Calculated properties

compound & case & method & remark & isotropic HFCC of ²⁹Si [MHz] & ²⁹Si dipolar hyperfine coupling T (A∥ = a$_{iso}$ + 2T) [MHz] \\
\hline
Si & Sc$_{\mathrm{i}}$ center, charge +1, spin 1, about C3v symmetry, nucleus: Si with 4 Si at 2.32 to 2.35 Å, 4.83 Å from the atom with the most spin, mean of 3 alike & DFT-HSE06 & the ground state is unsure; the isotropic part lacks core polarization & -9.06 & 0.23 \\